Simulation summary

At the PBEsol ΔSCF on r2SCAN+rVV10 geometries level, a Si atom (bonded to 3 H and Si; 2.2 Å above the adsorbate-free surface's top heavy atom) of intact adsorbed Si2H6 on fluorinated monoclinic HfO2(-111), with 18.3 F per nm² (coverage 0.76 per nm²) (remark: not checked against measurements; the surface is metastable, as it has a lower form) shows a core-level Si 2p3/2 binding-energy shift (relative to Si bonded to 3 H and Si in gaseous Si2H6) of -0.29 eV.
According to rev-vdW-DF2, the band of the antisymmetric N-C stretch of CH3 bonded to N (mixed with the rock of CH3 bonded to N; 3 modes per cell) at the reacting site after the step O-H* + Mo(NMe2)4 → O-Mo(NMe2)3* + HNMe2 on (101) surface of α-cristobalite SiO2 with 4.9 Q³ silanols/nm² (lateral cell size 1.6 nm²) (remark: not checked against measurements; the product may have lower forms) has an infrared intensity (per cell, field normal to the surface) of 16 km/mol.